First-principles data

Formula  System  Method  Remark  Result
Sc,H-codoped monoclinic HfO2 (P21/c) with Sc on 3.12% of cation sites and H on 1.56% of anion sites  unstressed, disorder represented by a single Hf31ScO63H quasirandom cell  r²SCAN+rVV10  -  mean Bader charge of Sc 2.11 e; mean Bader charge of Hf 2.72 e; mean Bader charge of O -1.36 e; mean Bader charge of H -0.63 e
t-HfO2:Sc (P42/nmc) with 6.25% Sc on the cation sublattice and 1.56% charge-compensating V_O on the O sublattice  epitaxially strained to the (111) plane of the polar phase at 0% biaxial strain, in its own lowest-energy orientation, single Hf30Sc2O63 SQS  r²SCAN+rVV10  the tetragonal cell is distorted, and is tetragonal only on average  mean Bader charge of Sc 2.12 e; mean Bader charge of Hf 2.73 e; mean Bader charge of O -1.37 e
HfO2:Sc (12.5 cat%) in the monoclinic P21/c phase with compensating V_O on 3.12% of sites  unstressed, disorder represented by a single Hf28Sc4O62 quasirandom cell  r²SCAN+rVV10  -  mean Bader charge of Sc 2.11 e; mean Bader charge of Hf 2.71 e; mean Bader charge of O -1.36 e
wurtzite AlN with 33.3% Sc on the cation sublattice, the Sc atoms occupying only every other basal plane  Al32Sc16N48 supercell, zero stress  r²SCAN+rVV10  -  mean Bader charge of Sc 1.87 e; mean Bader charge of Al 2.49 e; mean Bader charge of N -2.28 e
Sc-doped antipolar orthorhombic Pbca Hf0.5Zr0.5O2 with 6.25% Sc on the cation sites and 1.56% charge-compensating O vacancies on the O sites  epitaxially strained to the (111) plane of the polar phase at -2% biaxial strain, in its own lowest-energy orientation, single Hf15Zr15Sc2O63 SQS  r²SCAN+rVV10  -  mean Bader charge of Sc 2.11 e; mean Bader charge of Hf 2.72 e; mean Bader charge of Zr 2.68 e; mean Bader charge of O -1.35 e
Hf0.5Zr0.5O2 in the tetragonal P42/nmc structure with Sc replacing 6.25% of the cations and F replacing 3.12% of the anions  unstressed, disorder represented by a single Hf15Zr15Sc2O62F2 quasirandom cell  r²SCAN+rVV10  -  mean Bader charge of Sc 2.14 e; mean Bader charge of Hf 2.74 e; mean Bader charge of Zr 2.70 e; mean Bader charge of O -1.36 e; mean Bader charge of F -0.81 e
tetragonal (P42/nmc) ZrO2 with Sc on 6.25% of the cation sites and compensating vacancies on 1.56% of the O sites  clamped to the polar phase's (001) plane at +1% biaxial strain, in its own lowest orientation, one quasi-random Zr30Sc2O63 cell  r²SCAN+rVV10  -  mean Bader charge of Sc 2.12 e; mean Bader charge of Zr 2.69 e; mean Bader charge of O -1.35 e
polar orthorhombic ZrO2 (space group Pca2_1) with 3.12% of the cations replaced by Sc and 3.12% by Nb  unstressed, disorder represented by a single Zr30ScNbO64 quasirandom cell  r²SCAN+rVV10  -  mean Bader charge of Sc 2.14 e; mean Bader charge of Zr 2.69 e; mean Bader charge of Nb 2.88 e; mean Bader charge of O -1.34 e
zinc blende Al0.75Sc0.25N with compensating cation and N vacancies on 4.17% and 4.17% of their respective sites  unstressed, disorder represented by a single Al34Sc12N46 quasirandom cell  r²SCAN+rVV10  -  mean Bader charge of Sc 1.86 e; mean Bader charge of Al 2.48 e; mean Bader charge of N -2.32 e
tetragonal (P42/nmc) Hf0.5Zr0.5O2 co-doped with 3.12 at.% Sc and 3.12 at.% Ta (cation basis)  unstressed, disorder represented by a single Hf15Zr15ScTaO64 quasirandom cell  r²SCAN+rVV10  -  mean Bader charge of Sc 2.14 e; mean Bader charge of Hf 2.74 e; mean Bader charge of Zr 2.70 e; mean Bader charge of Ta 3.01 e; mean Bader charge of O -1.36 e
polar orthorhombic (Pca21) ZrO2 with Sc on 6.25% of the cation sites, compensating vacancies on 1.56% of the O sites and uncompensated vacancies on 3.12% of the O sites  stress-free, one quasi-random Zr30Sc2O61 cell  r²SCAN+rVV10  -  mean Bader charge of Sc 2.11 e; mean Bader charge of Zr 2.60 e; mean Bader charge of O -1.35 e
polar orthorhombic (Pca21) Hf0.5Zr0.5O2 with Sc on 6.25% of the cation sites and compensating vacancies on 1.56% of the O sites  stress-free, one quasi-random Hf15Zr15Sc2O63 cell  r²SCAN+rVV10  -  mean Bader charge of Sc 2.12 e; mean Bader charge of Hf 2.73 e; mean Bader charge of Zr 2.69 e; mean Bader charge of O -1.36 e
tetragonal (P42/nmc) Hf0.5Zr0.5O2 co-doped with 12.5 at.% Sc and 12.5 at.% Nb (cation basis)  unstressed, disorder represented by a single Hf12Zr12Sc4Nb4O64 quasirandom cell  r²SCAN+rVV10  -  mean Bader charge of Sc 2.14 e; mean Bader charge of Hf 2.74 e; mean Bader charge of Zr 2.70 e; mean Bader charge of Nb 2.85 e; mean Bader charge of O -1.33 e
(Sc, Nb) co-doped monoclinic HfO2 (P21/c) with 3.12% Sc and 3.12% Nb on the cation sites  unstressed, disorder represented by a single Hf30ScNbO64 quasirandom cell  r²SCAN+rVV10  -  mean Bader charge of Sc 2.13 e; mean Bader charge of Hf 2.72 e; mean Bader charge of Nb 2.88 e; mean Bader charge of O -1.35 e
antipolar orthorhombic (Pbca) HfO2 co-doped with 12.5 cat.% Sc and 12.5 cat.% Nb  unstressed, disorder represented by a single Hf24Sc4Nb4O64 quasirandom cell  r²SCAN+rVV10  -  mean Bader charge of Sc 2.13 e; mean Bader charge of Hf 2.73 e; mean Bader charge of Nb 2.88 e; mean Bader charge of O -1.34 e
wurtzite GaN with 41.7% Sc on the cation sublattice, the Sc atoms occupying only every other basal plane  Ga28Sc20N48 supercell, zero stress  r²SCAN+rVV10  -  mean Bader charge of Sc 1.88 e; mean Bader charge of Ga 1.63 e; mean Bader charge of N -1.73 e
orthorhombic Pbca (antipolar) Hf0.5Zr0.5O2 doped with Sc at a 6.25% cation-site fraction and O-deficient through 1.56% compensating and 1.56% uncompensated O-site vacancies  unstressed, disorder represented by a single Hf15Zr15Sc2O62 quasirandom cell  r²SCAN+rVV10  -  mean Bader charge of Sc 2.08 e; mean Bader charge of Hf 2.71 e; mean Bader charge of Zr 2.62 e; mean Bader charge of O -1.36 e